First-principles data

Q: What does HSE give for ZnSnAsP (I212121, orthorhombic) (uniaxial strain ε = +3.6% along [100])?
A: The average electron effective mass is 0.07 m_0.

Q: What does LDA give for NaMgSbI6 (P312, trigonal) (remark: doubtful)?
A: The average electron effective mass is 0.90 m_0.

Task: estimate the r2SCAN+D3(BJ) result for As4Te3S3 (Cm, monoclinic) (remark: doubtful).
Answer: average electron effective mass 0.27 m_0

Q: What does r²SCAN give for Cs2SrSnGeS4 (Cm, monoclinic)?
A: The average electron effective mass is 0.49 m_0.

Task: estimate the revTPSS result for SrVSbO6 (P-1) (P-1 order with 67% unlike pairs) (remark: doubtful).
Answer: average electron effective mass 3.21 m_0

Q: What does GGA-PBEsol give for CdSr2MoO5 (Immm, orthorhombic)?
A: The average electron effective mass is 1.13 m_0.

Task: estimate the GGA-PBEsol result for CaWS4 (P2/c, monoclinic) (remark: doubtful: the gap is so narrow that the bands may be inverted).
Answer: average electron effective mass 1.28 m_0

Task: estimate the rev-vdW-DF2 result for LiNCO (R-3, rhombohedral) (remark: doubtful).
Answer: average electron effective mass 3.79 m_0

Q: What does r2SCAN+rVV10 give for SnGe3Se3Te (Pm) (-1.2% biaxial strain in the (001) plane)?
A: The average electron effective mass is 0.23 m_0.

Task: estimate the GGA-PBEsol result for PbMg5Se6 (C2/m, monoclinic).
Answer: average electron effective mass 0.39 m_0

Q: What does r²SCAN give for BaSrAgBi (F-43m, cubic) (remark: doubtful: the gap is so narrow that the bands may be inverted)?
A: The average electron effective mass is 0.14 m_0.

Q: What does LAK give for Cs4TaNb3N8 (P-4, tetragonal)?
A: The average electron effective mass is 0.45 m_0.